Calculated properties

We ran HSE06@PBE on the (110) face of chalcopyrite magnesium germanium phosphide (slab thickness = 6.1 Å) and found that its E_vac − E_CBM is 4.5 eV.
When a (11-20) surface slab of scandium aluminum nitride ScAlN2 (thickness ≈ 8 Å, indexed as {110} in the underlying cubic cell) is calculated with LAK, the E_vac − E_CBM is 2.7 eV.
We ran LAK on the (110) face of rocksalt aluminum nitride (slab thickness = 21.5 Å) and found that its E_vac − E_CBM is 3.0 eV. Experimentally, AlN (P63mc) has an electron affinity of 1.9 eV.
When the (100) surface of HfO2 (P42/nmc) (14.4 Å film) is calculated with HSE06@PBE, the E_vac − E_CBM is 1.5 eV. Experimentally, HfO2 (phase not stated) has an electron affinity of 2.5 eV.